Calculated properties

crystal  symmetry  method  remark  mixing energy relative to SnCu and SnAu in the P63/mmc structure [meV per atom]
Sn2CuAu  P-3m1  PET-MAD-S 1.6 (machine-learned potential)  doubtful: the cell and its end members may not have kept one structure  -21.24